Calculations on BaAgF<sub>6</sub> (space group C2/m) with SevenNet-0 (machine-learned potential) (remark: doubtful) yield a lowest zone-center optical phonon frequency (negative if imaginary) of 42.82 1/cm.
Calculations on MgGe2I6 (space group C2/m) with rVV10 yield a lowest zone-center optical phonon frequency (negative if imaginary) of 36.08 1/cm.
With PET-OMAD-S (machine-learned potential), we obtain for Zn5SSe2Te2 (space group I-4m2) a lowest zone-center optical phonon frequency (negative if imaginary) of 45.61 1/cm.
Calculations on Ca<sub>2</sub>MgIn<sub>6</sub> (space group P-3m1) with GGA-PBEsol yield a lowest zone-center optical phonon frequency (negative if imaginary) of 38.66 1/cm.
With MACE-MPA-0 (machine-learned potential), we obtain for WCo<sub>2</sub>Al (space group P4/mmm) a lowest zone-center optical phonon frequency (negative if imaginary) of 126.7 1/cm.
With MACE-MPA-0 (machine-learned potential), we obtain for Mg<sub>3</sub>AgCu<sub>2</sub> (space group P4/mmm) a lowest zone-center optical phonon frequency (negative if imaginary) of 81.37 1/cm.
Calculations on CdSn<sub>2</sub>O<sub>2</sub>Br<sub>2</sub> (space group C2/m) with LDA yield a lowest zone-center optical phonon frequency (negative if imaginary) of 54.81 1/cm.
Calculations on LaAlWO<sub>6</sub> (space group P312) with GGA-PBEsol yield a lowest zone-center optical phonon frequency (negative if imaginary) of 101.7 1/cm.
Calculations on Zr<sub>4</sub>N (space group Cmce) with GGA-PBEsol yield a lowest zone-center optical phonon frequency (negative if imaginary) of 65.62 1/cm.
With SevenNet-0 (machine-learned potential), we obtain for V<sub>2</sub>AgO<sub>6</sub> (space group P-1) a lowest zone-center optical phonon frequency (negative if imaginary) of 71.49 1/cm.
With GGA-PBEsol, we obtain for MgCdZnSe3 (space group P3m1) a lowest zone-center optical phonon frequency (negative if imaginary) of 37.80 1/cm.
With r²SCAN, we obtain for FeCo3 (space group I4/mmm) a lowest zone-center optical phonon frequency (negative if imaginary) of 150.4 1/cm.
With GGA-PBEsol, we obtain for HgAs<sub>2</sub> (space group P-3m1) a lowest zone-center optical phonon frequency (negative if imaginary) of 61.76 1/cm.
With GGA-PBEsol, we obtain for Y3ZnAl2 (space group P-3m1) a lowest zone-center optical phonon frequency (negative if imaginary) of 64.13 1/cm.
With GGA-PBEsol, we obtain for LiVTiSe<sub>4</sub> (space group Cm) a lowest zone-center optical phonon frequency (negative if imaginary) of 82.18 1/cm.
Calculations on Hf<sub>3</sub>Zr<sub>2</sub>Mn (space group Cmmm) with GGA-PBEsol yield a lowest zone-center optical phonon frequency (negative if imaginary) of -72.02 1/cm.